hydroxylated hexagonal La2O3(0001), with 10.0 OH per nm², surface O atom (bonded to 3 La, and to Si of the adsorbate; 0.1 Å below the adsorbate-free surface's top heavy atom) beside reacted SiH2I2 (split into H2ISi (on O) and I (on La)), coverage 0.83 per nm² / PBEsol ΔSCF on r²SCAN+rVV10 geometries (remark: its lab check passed, but had no case like this; one of several forms of this termination; the surface is metastable, as it has a lower form; the substrate's O line converged slowly; other products may be lower; a little less sure, as it converged slowly) / O 1s relative binding energy (substrate line set to zero): 1.67 eV
Si(CH3)2(NH2)-NHSiH3 (SiCN cluster model), second transition state of Si-N bond cleavage by OH⁻ with N(CH3)4⁺ in aqueous solution, 3 further explicit waters, etchant at 1 mol/L, its parts already together, associative path; at this point: Si-N breaks and H transfer / ωB97M-V/SMD//B3LYP-D4 / Si–N(leaving group) Wiberg bond index: 0.37 / partial charge on the central Si from IAO population analysis: 1.59 e / leaving N atom charge (IAO): -1.07 e
non-crystalline In-Zn oxide of metal composition In:Zn = 1:2, O atom (neighbours Zn at 1.91 Å (which has 4 O), Zn at 1.92 Å (4 O), Zn at 1.92 Å (4 O), Zn at 2.10 Å (4 O); 2.66 Å from the defect) at an O vacancy with one H 2.9 Å away (charge -1; as H on metal; the missing O was bonded to 4 Zn; the metals nearest to the vacant site are Zn at 1.5 Å, Zn at 1.6 Å, Zn at 1.8 Å, Zn at 2.3 Å and Zn at 3.2 Å) / HSE06 on r²SCAN geometries (remark: such values missed their lab check; a learned potential made the glass; it may ionize in a larger cell; metals trap two of the electrons, and in HSE06 such forms are almost never as stable as charge +1; the sign means little, as η is near 1) / ¹⁷O QCC (C_Q): 2.18 MHz / electric field gradient asymmetry parameter: 0.87
the reaction AlH(CH3)2Cl* → Al(CH3)2Cl* + H* on Al-terminated NiAl(100) / harmonic transition-state theory on rev-vdW-DF2 (remark: this method missed its lab check on barriers; a bond is so stretched that an adsorbate may be little more than its pieces) / base-10 logarithm of the forward reaction rate constant in s⁻¹ at 200 °C: 6.1 / base-10 logarithm of the forward reaction rate constant in s⁻¹ at 300 °C: 7.3 / base-10 logarithm of the forward reaction rate constant in s⁻¹ at 400 °C: 8.2
an extra S atom in amorphous Ta4N5, in one cell, at the highest saddle of the easiest endless path, with nearby atoms N 1.60, Ta 2.45, Ta 2.47, Ta 2.66, Ta 2.92, Ta 3.12 Å away / r²SCAN (remark: a learned potential made the glass) / Bader effective charge of S: 0.04 e / est. partial vol. of S: 17.5 Å³ / largest single-atom displacement in the host matrix (species: N): 0.99 Å
titanium mononitride [Fm-3m, no. 225], B step (close-packed, with a triangular microfacet) on the Ti-ended (111) surface, (332) vicinal, unreconstructed one-layer step, 13.8 Å wide terraces, PBEsol lowest-energy edge termination at midpoint chemical potentials, least-coordinated Ti having 3 neighbours, Δn(N) = +0.67 per period vs. bulk and terraces / r²SCAN+rVV10 on rescaled PBEsol geometries (remark: run without spin, though a magnetic state lies lower; such dipoles came out smaller than the few measured ones) / dipole moment per step-edge period μ_step (positive for a work function decrease): 0.448 D
monoclinic ZrO2 [P21/c], Cl on O's site next to Mg on Zr's site, charge 0, spin 1/2, on the O site with 3 Zr at a mean 2.09 Å, about C1 symmetry, nucleus: O with 2 Zr at 2.14 to 2.15 Å and 1 Mg at 2.33 Å, with the most spin / PBEsol on HSE06 geometries (remark: this charge is never the stable one) / isotropic ¹⁷O hyperfine constant A_iso: -24.1 MHz / anisotropic part b of the ¹⁷O hyperfine interaction (A∥ = a_iso + 2b): -86.9 MHz / electric quadrupole interaction constant eQV_zz/h of O-17: -9.40 MHz / Voronoi spin population of the atom: 0.573 electrons
hafnia [Pca21, no. 29], W_Hf center, charge -1, spin 3/2, about C1 symmetry, nucleus: O with 3 Hf at 2.03 to 2.12 Å, 2.79 Å from the atom with the most spin / HSE (remark: the electron may be partly the host's own) / isotropic ¹⁷O hyperfine constant A_iso: -10.5 MHz / anisotropic part b of the ¹⁷O hyperfine interaction (A∥ = a_iso + 2b): -1.11 MHz / electric quadrupole interaction constant eQV_zz/h of O-17: 0.80 MHz / asymmetry parameter η: 0.88 / Voronoi spin population of the atom: 0.043 electrons / integrated s spin density inside the atomic PAW sphere: 0.003 electrons
4H-SiC(000-1), with one H on each top C atom, after adsorbing 2.0 H per nm², reaction 1/2 H2(g) → H(surface), 0.98 nm² cell / RPBE//r²SCAN+rVV10 (remark: r2SCAN+rVV10 missed its lab check on metals; a rebuilt layer, which a real surface needn't reach; on the hexagonally stacked one of this polytype's two terraces) / mean reaction energy between zero coverage and this coverage: 0.39 eV
surface-fluorinated α-Al2O3(0001), 15.3 F nm⁻², top Al atom (originally bonded to 3 O and 3 F) carrying 2 CF3COO (the surface has 2 F fewer), 1.37 nm² slab cell / r²SCAN+rVV10 (remark: a state may be metastable) / atoms-in-molecules (AIM) Bader charge of Al: 2.61 e / combined Bader charge of the ligands: -1.74 e / outward displacement of the Al atom: 0.06 Å / d_min(Al–surface): 1.76 Å / residual coordination number of the Al atom to the surface: 4
amorphous In-Ga-Zn-O (In:Ga:Zn = 2:1:3), O atom (bonded to 2 In, 1 Ga and 1 Zn; 3.33 Å from the defect) at interstitial H (charge +1; as a hydroxyl; nearest metals Zn at 2.4 Å, Zn at 2.4 Å, In at 2.5 Å, In at 2.6 Å and In at 2.7 Å) / r²SCAN (remark: not checked against measurements; a learned potential made the glass; without the cell's charged background, about 0.2 eV higher per unit of positive charge; with the core hole its sign may differ) / initial-state O 1s core-level binding energy shift relative to the O average in the defect-free film: -0.04 eV / initial-state O 1s core-level shift (CLS) from the same atom's binding energy in the pristine structure: 0.09 eV
low-cristobalite SiO2 (101) facet terminated by single silanols at 4.9/nm², I atom (bonded to Ga; accepting an H bond from O; one of 3 alike) of intact adsorbed GaI3, areal coverage of 0.61 per square nanometer / r²SCAN ΔSCF on r²SCAN+rVV10 geometries (remark: not checked against measurements) / chemical shift ΔEb of the iodine 3d5/2 binding energy relative to iodine bonded to gallium in GaI3 vapour: -0.90 eV / initial-state contribution to the iodine 3d5/2 chemical shift from iodine bonded to gallium in GaI3 vapour: -0.35 eV / final-state contribution to the I 3d5/2 core-level shift relative to I bonded to Ga in gas-phase GaI3: -0.55 eV
melt-quenched amorphous InGaZnO4 (quench rate 270 K/ps), O atom (bonded to 1 In and 2 Zn; 3.42 Å from the defect) at interstitial H (charge -1; as a hydroxyl; nearest metals In at 2.4 Å, In at 2.6 Å, Zn at 2.6 Å, Zn at 2.8 Å and Ga at 2.9 Å) / r²SCAN (remark: such values missed their lab check; a learned potential made the glass; it may ionize in a larger cell; metals trap two of the electrons, and in HSE06 such forms are almost never as stable as charge +1; includes a lasting rearrangement of the glass) / ¹⁷O QCC (C_Q): 2.61 MHz / electric field gradient asymmetry parameter: 0.47
SiO2 (amorphous, Si:OH = 6:1, model formula Si36O75H6), reaction Si-O + HBr → Si-Br + H-O of one molecule with one Si-O bond, single 1.63 Å bond picked for low TS energy, attacked Si 4-fold coordinated by O, leaving O 2-fold coordinated by Si, bond angle at that O 136° / r²SCAN on r²SCAN+rVV10 geometries (remark: not checked against measurements; the glass is a bond-switching model) / energy of the pre-reaction complex relative to the gas-phase molecule and the bare glass: 0.07 eV
non-crystalline In-Ga oxide of metal composition In:Ga = 1:5, H atom (neighbours Ga at 1.53 Å (which has 3 O), Ga at 1.93 Å (3 O); nearest O at 2.62 and 2.74 Å; H at 1.89 Å) at an O vacancy holding two H (charge 0; as two H on metals; the missing O was bonded to 1 In and 2 Ga; nearest metals Ga at 1.6 Å, Ga at 2.1 Å, In at 2.4 Å, Ga at 3.2 Å and Ga at 3.6 Å) / r²SCAN (remark: such values missed their lab check, which had only other elements; a learned potential made the glass) / NQCC C_Q for ²H: 0.101 MHz / electric field gradient asymmetry parameter: 0.06
CuInP2S6-type monolayer of CuInP2Se6, at -2% biaxial strain, in a form with the mobile ion in the middle plane, moved towards the other metal, on the polar form's lattice / LDA (remark: not checked against measurements) / total energy referenced to the polar configuration: 5.34 meV per 10-atom cell
non-crystalline In-Zn oxide of metal composition In:Zn = 2:1, O atom (neighbours In at 2.13 Å (which has 6 O), In at 2.13 Å (4 O), In at 2.17 Å (5 O), In at 2.39 Å (6 O); 2.36 Å from the defect) at an O vacancy (charge 0; the missing O was bonded to 3 In; nearest metals In at 1.6 Å, In at 2.0 Å, In at 2.1 Å, Zn at 3.6 Å and Zn at 3.6 Å) / r²SCAN ΔSCF (remark: not checked against measurements; a learned potential made the glass) / O 1s chemical shift in binding energy, referenced to the average of all O sites in the defect-free film: 0.05 eV
N_O near the a-HfO2/a-SiO2 interface, within a-HfO2, 1.3 Å beyond interface 1, first shell of 3 Hf / HISS (remark: one site in one model; includes a wider rearrangement of the stack; the same calculation in HSE06 missed its lab check) / ε(+2/-1) − E_VBM, a-HfO2: 2.70 eV
an extra Y atom in amorphous W36Si14N50, relaxed from the largest voids, mean over sites / RPBE on r²SCAN geometries (remark: not checked against measurements; a learned potential made the glass; an estimate, as the glass settled further at some sites) / incorporation energy with respect to bulk Y: -2.29 eV
gas-phase dissociative ionization e⁻ + SbH(iPr)2 → SbH(iPr)⁺ (rearranged) + iPr + 2 e⁻ / ωB97M-V//ωB97X-D3(BJ) (remark: not checked against measurements) / thermodynamic energy threshold E_thr at 0 K: 9.76 eV
aluminum nitride, Ag_Al center, charge -1, spin 1/2, about C3v symmetry, nucleus: Al with 4 N at 1.84 to 1.91 Å, 4.97 Å from the atom with the most spin, mean of 3 alike / HSE / e²qQ/h of ²⁷Al: -3.43 MHz / asymmetry parameter η: 0.45 / Voronoi spin population of the atom: 0.004 electrons / atomic p spin population ρp (PAW sphere): 0.001 electrons / Nd↑ − Nd↓ in the atom's PAW sphere: 0.002 electrons
fluorinated anatase TiO2(101) surface holding 5.2 bridging and 5.2 terminal F per nm², surface Ti atom (bonded to 5 O, and to O of the adsorbate; 2.6 Å below the adsorbate-free surface's top heavy atom) beside reacted MoO2Cl2 (turned into Cl2FMoO2 (with F from the slab, on F and Ti)), areal coverage of 0.86 per square nanometer / PBEsol ΔSCF on r²SCAN+rVV10 geometries (remark: its lab check passed, but had no case like this; its calibration, in a metal, may not carry over; other products may be lower; functionals disagree widely; less sure for a transition metal in a compound) / Ti 2p3/2 binding energy (referenced to the vacuum level of the adsorbate-free surface, calibrated to one measured line): 464.68 eV
anatase TiO2 with 1 Zn_Ti + 1 Zn_i per 16 f.u., energetically preferred among the configurations studied, mechanically free, space group No. 25 (Pmm2) / r²SCAN+rVV10 (remark: not checked against measurements) / shortest lattice parameter: 3.797 Å / middle lattice parameter: 3.828 Å / length of the longest cell axis: 9.505 Å / formula unit volume Vfu: 34.54 Å³ / maximum displacement d_max from ideal sites: 0.38 Å
clean ZrN(100) surface, ordered monolayer of the carboxylic acid C11H5F17O2 (R-COOH → RCOO* + ½ H2, R = 1H,1H,2H,2H-perfluorodecyl) / optB88-vdW on rev-vdW-DF2 geometries (remark: not checked against measurements; a small difference, which magnifies errors) / reaction energy per additional molecule as coverage goes from 2.73 to 3.18 nm⁻² (negative if favourable): -4.2 eV / reaction energy per additional molecule as coverage goes from 3.18 to 3.82 nm⁻² (negative if favourable): -4.3 eV